Computed values

At the HSE06-D3(BJ) on r²SCAN+rVV10 geometries level, the AbbA CbA-stacked SnSSe/GaSe heterobilayer with SnSSe on top (S-Sn-Se from the bottom) (atomic planes listed from the bottom, A/B/C for anions, layers strained to share one in-plane unit cell) (remark: not checked against measurements) shows a ΔV (top vacuum − bottom vacuum) of 262.2 mV. At the HSE06-D3(BJ) on r²SCAN+rVV10 geometries level, an R-type WGe2N4 bilayer with AbBcBbA BcCaCcB stacking (stacking sequence read from the bottom up, capital letters denote anions) (remark: not checked against measurements) shows a ΔV (top vacuum − bottom vacuum) of 121.1 mV.